Computed values

monoclinic Li2AsPSe4 [No. 8] | PET-OMat-S (machine-learned potential) | ΔE_mix vs. C2/m LiAsSe2 and C2/m LiPSe2 7.640 meV/atom